Computed values

| Formula | Space group | Method | Volumetric strain ΔV/V0 due to filling with Mg [%] | Average Mg intercalation voltage [V] | avg. E_bind of interstitial Mg [eV per atom] | Incorporated Mg content x (atoms/f.u.) | Energy of the Mg-filled structure relative to competing phases [meV/atom] |
|---|---|---|---|---|---|---|---|
| Li₂CrV₃O₈ | C2/m | r2SCAN+U | 1.0 | 1.50 | 3.00 | 1 | 64 |